DFT results

PET-OMAD-S (machine-learned potential) predicts that BaZnBiSb in I4/mmm has a volume of 30 Å^3/atom.

PET-OMat-S (machine-learned potential) predicts that Co₂PdAu₅Ni₆ in C2 has a volume of 14 Å^3/atom.

DFT (PBEsol) predicts that ordered Sc₄FeIn₀.₅Ga₂.₅ in I4/mmm has a volume of 18 Å^3/atom.

DFT (PBEsol) predicts that Bi3Sb2Se in C2/m has a volume of 30 Å^3/atom.